Fe4Pt3Ni7 (P4/mmm) was studied in AM05, where its electronic density of states near the Fermi level (within about 0.4 eV) equals 1.150 states/eV per atom, its spin polarization ratio near the Fermi energy equals -42.24 % and its maximum site-projected spin moment equals 2.662 Bohr magnetons.